With the RPA on the volume (on r2SCAN's orbitals), we obtain for orthorhombic K<sub>2</sub>PbIn<sub>2</sub>O<sub>6</sub> (space group #63) a RPA atomic volume of 15.92 Å³/atom.